Computed values

Calculations on Co3RhTe4Br4 (space group R3m) with HSE (remark: doubtful: it includes the strain energy of another functional's geometry) yield a formation energy of -0.47 eV atom⁻¹. Calculations on LaCrSe3 (space group Pnma) with GGA-PBEsol yield a formation energy of -1.28 eV atom⁻¹. Calculations on Li3NbO4 (space group I-43m) with LDA (remark: doubtful: it includes the strain energy of another functional's geometry) yield a formation energy of -2.73 eV atom⁻¹. With RPA@r2SCAN, we obtain for Cd3ZnHg2O6 (space group C2/m) a formation energy of -0.97 eV atom⁻¹. With r2SCAN+rVV10, we obtain for an atomically thin sheet of ZrReSe4 (space group C2/m) (1 layer) a formation energy of -0.76 eV atom⁻¹. With r2SCAN+SOC, we obtain for Y6PdCu5 (space group Cmmm) (remark: doubtful: it includes the strain energy of another functional's geometry) a formation energy of -0.35 eV atom⁻¹. Calculations on Ni2AuAgSn4 (space group C2/m) with PET-OMat-S (machine-learned potential) yield a formation energy of -0.17 eV atom⁻¹. Calculations on Co3Ni2Si5 (space group P4/mmm) with GGA-PBEsol yield a formation energy of -0.47 eV atom⁻¹. With GGA-PBEsol, we obtain for AgInGa4Te8 (space group C2) a formation energy of -0.26 eV atom⁻¹. Calculations on Lu3ScH4O4Se4 (space group Cm) with GGA-PBEsol yield a formation energy of -1.94 eV atom⁻¹. Calculations on HfTaTi2Se8 (space group C2/m) with HSE06+D3(BJ) (remark: doubtful: it includes the strain energy of another functional's geometry) yield a formation energy of -1.22 eV atom⁻¹. Calculations on TiPdAl (space group P6_3/mmc) with r²SCAN yield a formation energy of -0.70 eV atom⁻¹.